Computed values

## GaP3Sb2 (Imm2, no. 44), using the In2GaP3 cell parameters
vdW-DF2 results
computed energy band gap: 0.0 eV

## MgHf2O5 (Cmcm), -0.8% uniaxial strain along [010]
PBEsol results
mean atomic volume: 13 Å^3/atom

## Ag2PbS5Sn (P3m1, no. 156)
rSCAN results
DOS within ~0.2 eV of EF: 0.563 states/eV per atom

## SnCdO2 (P21/m)
PBE+D3(BJ) results
mean atomic volume: 17 Å^3/atom

## AlGaNP (R3m, no. 160), under 5 GPa pressure
PBEsol+D3(BJ) results
mean atomic volume: 14 Å^3/atom

## O6Sr2TaZr (P4/mmm, no. 123)
PET-OMat-S (machine-learned potential) results
remark: without LO-TO splitting
highest-frequency Γ mode without LO–TO splitting: 707 cm-1

## NbMoS3Se (P3m1)
LDA results
DOS within ~0.2 eV of EF: 0.462 states/eV per atom

## titanium orthosilicate (P-6m2, no. 187), +2% axial strain in the [1-100] direction
LDA results
computed lowest direct bandgap: 3.998 eV